First-principles data

harmonic transition-state theory on optB88-vdW//rev-vdW-DF2 gives HCOOH* → HCOO* + H* on Mo(110) precovered with 7.1 CO/nm² (supercell area of 1.12 nm²) (remark: the same calculation in rev-vdW-DF2 missed its lab check on clean surfaces' barriers; the layer rearranges into a higher form than its reference, and a lower one may exist; any barrier to entering the layer is left out) a log10(reaction probability per collision from the gas) at 300 °C, site blocking by the layer ignored of 0.0.
harmonic transition-state theory on rev-vdW-DF2 gives the conversion of adsorbed HCOOH to adsorbed CHOH plus adsorbed oxygen on Ru(10-15) covered beforehand by 1.2 DMPD per nm² (1.69 nm² cell, dmpd: 2,4-dimethylpentadienyl) (remark: this method missed its lab check on clean surfaces' barriers; any barrier to entering the layer is left out) a log10(reaction probability per collision from the gas) at 300 °C, site blocking by the layer ignored of -0.5.